DFT results

| formula | case | method | remark | integrated molar absorption coefficient summed over their IR stretching bands (before the step, field normal to the surface) [km/mol] |
|---|---|---|---|---|
| Si(111) with each topmost Si atom capped by a single H | cell's unreacted Si-H bonds (8, held in place) around the step Si-H* + HfCl4 → Si-HfCl3* + HCl, 1.2 nm² cell | PBEsol Born charges | not checked against measurements; rough, from few k-points | 91 |